Calculated properties

- bilayer of ZrSSe (S-Zr-Se from the bottom) in AbC BaC stacking, stacking notation starts at the bottom, capitals mark anions: HSE06-D3(BJ) on r2SCAN+rVV10 geometries (remark: not checked against measurements; sensitive to the layer spacing, which this method didn't relax) energy relative to AbC AcB stacking -1.59 meV per unit cell
- monolayer PtSSe on monolayer PtS$_{2}$, S-Pt-Se from the bottom, in the stacking halfway between AbC AcB and AbC BaC, stacking sequence read from the bottom up, capital letters denote anions, lattice-matched by strain: r2SCAN+rVV10 (remark: not checked against measurements) energy relative to AbC AcB stacking 25.10 meV per unit cell, interlayer spacing between the facing atomic planes 3.014 Å, electrostatic potential step (vacuum above minus below) 709.8 mV
- SnSSe (S-Sn-Se from the top) on HfSe$_{2}$ in the AbC CbA stacking, stacking sequence read from the bottom up, capital letters denote anions, lattice-matched by strain: rev-vdW-DF2 (remark: not checked against measurements; sensitive to the choice of valence shells) energy relative to AbC AcB stacking 78.33 meV per unit cell, interlayer spacing between the facing atomic planes 3.660 Å
- a bilayer of PtSSe (S-Pt-Se from the bottom) on PtSe2 in AbC BaC stacking, sites lettered from the bottom, anions in capitals, strained to a common lattice: LDA (remark: not checked against measurements) energy relative to AbC AcB stacking -17.47 meV per unit cell, interlayer spacing between the facing atomic planes 2.560 Å, electrostatic potential step (vacuum above minus below) 298.4 mV, interlayer shear mode of rigid layers 22.0 cm-1, interlayer breathing mode of rigid layers 33.8 cm-1
- a bilayer of SnSSe (S-Sn-Se from the bottom) on SnSe2 in AbC CbA stacking, sites lettered from the bottom, anions in capitals, strained to a common lattice: HSE06-D3(BJ) on r2SCAN+rVV10 geometries (remark: not checked against measurements; sensitive to the layer spacing, which this method didn't relax) energy relative to AbC AcB stacking 129.74 meV per unit cell
- bilayer of SnSSe (Se-Sn-S from the bottom) on SnSSe (S-Sn-Se from the bottom) midway between AbC AcB and AbC BaC stacking, stacking notation starts at the bottom, capitals mark anions: HSE06-D3(BJ) on r2SCAN+rVV10 geometries (remark: not checked against measurements; sensitive to the layer spacing, which this method didn't relax) energy relative to AbC AcB stacking 26.68 meV per unit cell
- a bilayer of PtSSe (S-Pt-Se from the bottom) in AbC CbA stacking, sites lettered from the bottom, anions in capitals: r2SCAN+rVV10 (remark: not checked against measurements) energy relative to AbC AcB stacking 100.03 meV per unit cell, interlayer spacing between the facing atomic planes 3.785 Å, electrostatic potential step (vacuum above minus below) 1371.7 mV
- an antiparallel bilayer of MgI2 in AbC CbA stacking, sites lettered from the bottom, anions in capitals: r2SCAN+rVV10 (remark: not checked against measurements) energy relative to AbC AcB stacking 63.00 meV per unit cell, interlayer spacing between the facing atomic planes 4.257 Å
- bilayer of BiTeBr (Te-Bi-Br from the bottom) midway between AbC AcB and AbC BaC stacking, stacking notation starts at the bottom, capitals mark anions: optB86b-vdW (remark: not checked against measurements; sensitive to the choice of valence shells) energy relative to AbC AcB stacking 18.56 meV per unit cell, interlayer spacing between the facing atomic planes 3.229 Å
- antiparallel bilayer of MgBr2 on HfSe2 with its upper layer shifted 7/12 of the cell's long diagonal from AbC CbA stacking, site labels read bottom to top with capitals for anions, layers strained to one common lattice, AbC AcB stacking at 1/3: r2SCAN+rVV10 (remark: not checked against measurements) energy relative to AbC AcB stacking 11.86 meV per unit cell, interlayer spacing between the facing atomic planes 3.344 Å, electrostatic potential step (vacuum above minus below) 79.9 mV
- a bilayer of ZrSSe (Se-Zr-S from the bottom) on HfSe2 in AbC BaC stacking, sites lettered from the bottom, anions in capitals, strained to a common lattice: r2SCAN+rVV10 (remark: not checked against measurements) energy relative to AbC AcB stacking -0.40 meV per unit cell, interlayer spacing between the facing atomic planes 3.181 Å, electrostatic potential step (vacuum above minus below) -22.2 mV, interlayer shear mode of rigid layers 13.6 cm-1, interlayer breathing mode of rigid layers 30.3 cm-1, electron transfer from the lower layer to the upper 2.42 ×10¹² cm⁻²
- a bilayer of ZrSSe (Se-Zr-S from the bottom) on PtSe2 in AbC CbA stacking, sites lettered from the bottom, anions in capitals, strained to a common lattice: optB86b-vdW (remark: not checked against measurements; sensitive to the choice of valence shells) energy relative to AbC AcB stacking 77.23 meV per unit cell, interlayer spacing between the facing atomic planes 3.641 Å